DFT results

(100)-oriented Co2NiSi6 surface in I4/mmm, thickness t = 7.5 Å
functional: PBEsol
remark: doubtful: the cell's symmetry or starting geometry may have kept it from a lower structure
E_surf: 1.88 J/m2

(100)-oriented D022 NbAl3 surface, thickness t = 5.7 Å
functional: PBEsol
E_surf: 2.20 J/m2